Within DFT-PBEsol, the (11-20) surface of Ta4AuC2As (P-6m2) (4.8 Å film) is found to have a density of states within about 0.2 eV of the Fermi energy of 0.590 states/eV per atom.
Within DFT-PBEsol, Y2Ag2Sn (100) (P4/mbm) (thickness t = 15.2 Å) is found to have a density of states within about 0.2 eV of the Fermi energy of 0.753 states/eV per atom.
Within rMS-RPBEl, BaMnRuP2 (I-4m2) is found to have a density of states within about 0.2 eV of the Fermi energy of 0.464 states/eV per atom, a spin polarization near EF of -35.52 % and a largest on-site spin moment of 2.417 μ_B.
Within vdW-DF2, MgAuZn2 (100) (I4/mmm) (thickness t = 4.0 Å) (remark: doubtful) is found to have a density of states within about 0.2 eV of the Fermi energy of 0.289 states/eV per atom.
YbAg2Si2 (I4/mmm) was studied in OFR2, where its density of states within about 0.2 eV of the Fermi energy equals 0.272 states/eV per atom.
BaSrBiF2 (I4mm) was studied in DFT-r2SCAN, where its density of states within about 0.2 eV of the Fermi energy equals 0.161 states/eV per atom.
TaW4Mo (P-3m1) was studied in DFT-HSE06, where its density of states within about 0.2 eV of the Fermi energy equals 0.278 states/eV per atom.
Within DFT-HSE06, Pd4Ag5 (001) (I4/mmm) (thickness t = 7.9 Å) (remark: doubtful) is found to have a density of states within about 0.2 eV of the Fermi energy of 0.286 states/eV per atom.